Sn3AuBa (No. 107) | PBEsol | lowest ω_opt(Γ) (< 0 if imaginary) 48.12 cm^-1